Calculated properties

1. ZnCdMg2O4 (Pm, no. 6), under uniaxial strain of -0.8% in the [100] direction: HSE06@PBE calculated smallest direct gap 2.990 eV